Within GGA-PBEsol, PtRh2Sc3 in P4/mmm (-2% biaxial strain parallel to (001)) is found to have a computed bandgap energy of 0.00 eV.
Y2S2Te in Immm was studied in TPSSh, where its computed bandgap energy equals 2.55 eV.
Within QSGW, Cl in Cmce (remark: doubtful: the step to a band edge, which was taken from another method's bands, may not hold here) is found to have a computed bandgap energy of 7.44 eV.
Within TASK, C8H6CrS4 in P-1 is found to have a computed bandgap energy of 2.40 eV.
Hg3Cd5Se6Te2 in R3m (uniaxial ε_[1-100] = +1.5%, ε⊥ = 0) was studied in HISS, where its computed bandgap energy equals 0.51 eV.
In2Sn in Fm-3m was studied in vdW-DF-cx, where its computed bandgap energy equals 0.00 eV.
Within GGA-PBEsol, CuMg7O8 in R-3m (external pressure of 15 GPa) is found to have a computed bandgap energy of 0.00 eV.
M'-TaLuO4 (-2% biaxial strain parallel to (100)) was studied in BEEF-vdW, where its computed bandgap energy equals 4.08 eV.
y-Y2Si2O7 (+2% biaxial strain parallel to (001)) was studied in HSE, where its computed bandgap energy equals 6.97 eV.
SnV3O8 in P2 was studied in LDA+U, where its computed bandgap energy equals 0.56 eV.
La2NiSb in Pnma (-2% uniaxial strain along [001]) was studied in GGA-PBEsol, where its computed bandgap energy equals 0.00 eV.
Within HSE, ZrSi3C4 in Amm2 is found to have a computed bandgap energy of 1.73 eV.